Calculated properties

r²SCAN predicts that Cu2SiTe2S in No. 36 has a formation energy of -0.19 eV per atom. r²SCAN gives a (10-10)-oriented surface of Mn5Ge3 (manganese germanide) in No. 193 a surface energy of 1.38 J/m². r²SCAN predicts that the Mg-Hg compound Mg4Hg in No. 87 has a formation energy of -0.09 eV per atom. HSE06 gives Al2MgGeN4 in No. 7 a magnetic moment of 0.00 μB per atom. r²SCANh gives Ga16BeMg7Si8As32 in No. 121 a magnetic moment of 0.00 μB per atom. the study of adsorption in BEEF-vdW (on RPBE's structures) predicts that the (211) surface of Zr2NbSi2 in P4/mbm has a spread of the adsorption energy of H over BEEF-vdW's ensemble of 0.06 eV. PBEsol gives Nb3AlC (niobium aluminum carbide) in No. 63 a volume of 14.8 Å³ per atom. r²SCAN gives the Ba-Pt-Ga compound BaPt3Ga2 in No. 191 a bulk modulus of 130 GPa. r²SCAN gives the (101) surface of BaAu2Ga2 in Pnma a surface energy of 0.72 J/m². r²SCAN gives Ca3In2O6 (calcium indium oxide) in No. 26 a density of 5.08 g/cm³, an energy above competing phases of 30 meV/atom and a cohesive energy of 5.14 eV/atom. r²SCAN gives LaBi3Te6 (lanthanum bismuth telluride) in No. 12 a volume of 37.9 Å³ per atom. r²SCAN+rVV10 gives Mg2HgCdSe4 (magnesium mercury cadmium selenide) in No. 31 a formation energy of -0.96 eV per atom. HSE06 predicts that lanthanum oxytelluride in No. 139 has a calculated band gap of 2.82 eV. r²SCAN predicts that Zr8C4O in P-4m2 has a surface energy of the lowest termination of the easiest face of 1.63 J/m² and a work function of the lowest termination of the easiest face of 3.03 eV. r²SCAN gives Y6BiO12 (yttrium bismuth oxide) in No. 148 a magnetic moment of 0.05 μB per atom. r²SCAN+rVV10 predicts that a (1 0 0)-oriented surface of GaZr3N4 (gallium zirconium nitride) in No. 221 has a surface energy of 1.45 J/m². HSE06 gives Ba3Lu4O9 in R3 a magnetic moment of 0.00 μB per atom. r²SCAN gives a (0 0 1)-oriented surface of Rb2TaNiSe4 (rubidium tantalum nickel selenide) in No. 70 a surface energy of 0.11 J/m². G0W0 from r²SCAN predicts that Ca3MgS4 (calcium magnesium sulfide) in No. 123 has a calculated least direct gap by G0W0 with spin-orbit coupling of 4.42 eV and a calculated excess of the least direct gap over the band gap by G0W0 with spin-orbit coupling of 0.00 eV. r²SCAN+U+rVV10 gives BiMg3Cr8F48 (bismuth magnesium chromium fluoride) in No. 1 (remark: the magnetic order is undecided) a largest atomic moment of 1.48 μB, a magnetisation of 0.14 T and a lead of parallel spins over the best other order of 1 meV per magnetic atom. r²SCAN+rVV10, with faces that a learned potential relaxed and DFT didn't gives the Sc-Sn-Bi compound Sc5Sn2Bi2 in No. 64 a formation energy of a 5 nm particle, from slabs that a learned potential relaxed and DFT didn't of -0.605 eV per atom. HSE06 gives Ba2MgAs2O8 in No. 14 a calculated least direct gap of 5.64 eV. r²SCAN predicts that Mg2Pd2Ga in Immm has a shear modulus of 31 GPa and a Young's modulus of 84 GPa. HSE06 predicts that MgZn2O3 (magnesium zinc oxide) in No. 36 has a formation energy of -1.94 eV per atom. r²SCAN gives FeCoSi2 (iron cobalt silicide) in No. 4 a volume of 10.7 Å³ per atom. r²SCAN gives a (1 0 1)-oriented surface of Ag2HgSnS4 (silver mercury tin sulfide) in No. 121 a surface energy of 0.32 J/m². HSE06 gives melilite-type CoBa2Si2O7 a calculated least direct gap of 4.79 eV, a density of 4.54 g/cm³ and an energy above competing phases of -16 meV/atom. r²SCAN+rVV10 gives the (001) surface of LiTiO(AsO4) in Pnma (remark: about 0.3 eV more on a face of like energy) a semilocal electron affinity of 3.25 eV and a semilocal ionisation energy of 7.07 eV. r²SCAN gives the Sm-Hf-Rh compound SmHf2Rh3 in No. 123 (remark: 4f levels left out) a calculated band gap of 0.00 eV. r²SCAN+U gives BaCrF5 (barium chromium fluoride) in No. 19 a density of 4.83 g/cm³ and an energy above competing phases of -77 meV/atom. r²SCAN+rVV10 gives Pb3Se4 (lead selenide) in No. 166 a density of 7.90 g/cm³, an energy above competing phases of 140 meV/atom, a cohesive energy of 3.31 eV/atom and a states at Fermi level of 0.59 per eV per atom. r²SCAN+rVV10 gives Th3IrTe2 in C2/m a formation energy of -1.29 eV per atom.